Task: estimate the DFT-r2SCAN result for Zr2SnIrTe2 [P-4m2].
Answer: magnetic moment 0.00 μB/atom

Task: estimate the r²SCAN+rVV10 result for CsTi8Sb9 [P-6m2].
Answer: ρ 6.20 g/cm3, formation energy with respect to competing phases 22 meV atom⁻¹, cohesive energy (E_coh) 4.19 eV per atom and total DOS at the Fermi energy 0.62 per eV per atom

Q: What does DFT-r2SCAN give for Heusler Fe2TiSn [Fm-3m]?
A: The heat of formation is -0.12 eV per atom.

Task: estimate the HSE06 with spin-orbit coupling result for ordered Ge0.625Si0.375 [#215].
Answer: theoretical band gap 0.93 eV

Task: estimate the DFT-r2SCAN result for C2 Sn1 Ta2 Zr1 [#187].
Answer: B0 151 GPa

Task: estimate the DFT-r2SCAN result for barium pyroborate (Ba2B2O5) [#2].
Answer: B0 51 GPa

Q: What does a learned potential, on a structure that the potential relaxed and DFT didn't give for Ge2 Na1 [#12]?
A: The V_MLIP (MLIP-relaxed geometry, not DFT-relaxed) is 23.35 Å³/atom, the MLFF formation energy E_form of the MLFF-optimised structure without DFT re-optimisation is -0.053 eV per atom and the machine-learned force field energy above the hull of competing phases (MLFF-optimised geometry, not optimised by DFT) is 53 meV atom⁻¹.

Q: What does DFT-HSE06 give for Cd1 O7 W1 Y2 [#63]?
A: The theoretical minimum direct energy gap is 2.86 eV.